Calculated properties

SnHgGePAs (space group Pm) by PET-MAD-S 1.6 (machine-learned potential) (remark: without LO-TO splitting) => highest Γ-point phonon frequency 334 1/cm